DFT results

r2SCAN+rVV10 gives La4Bi2AsS [Imma] a principal component of the electric field gradient at the arsenic site of 1.66 ×10²¹ V/m², an EFG asymmetry parameter η at the As site of 0.31, a magnitude of the As quadrupole coupling constant of 12.5 MHz, a highest As NQR frequency of 6.36 MHz, a principal component of the electric field gradient at the sulfur site of 1.10 ×10²¹ V/m² and an EFG asymmetry parameter η at the S site of 0.04.